formula	space group	case	method	e²Qq/h of ¹¹⁵In [MHz]	spin density integrated over the atom's Voronoi cell [electrons]
bixbyite indium oxide	#206	Mg–Zr defect pair (Mg(In)–Zr(In)), charge +1, spin 1/2, on the In site with 6 O at a mean 2.18 Å and the In site with 6 O at a mean 2.19 Å, about C1 symmetry, nucleus: In with 6 O at 2.12 to 2.29 Å, 2.29 Å from the atom with the most spin	r2SCAN on HSE06 geometries	165	-0.005